PBEsol run on monoclinic Sn4SeS3 [#6] finished: atomic volume = 23.8 Å³/atom
HSE06 run on trigonal InAl3SbAs3 [#156], ε_biax = +2% in the (0001) plane finished: atomic volume = 26.5 Å³/atom
PBEsol run on tetragonal Co3Ni5 [#123] finished: atomic volume = 10.4 Å³/atom
PBEsol run on Fe4Co2PtNi3 [Amm2], at 12 GPa finished: atomic volume = 10.7 Å³/atom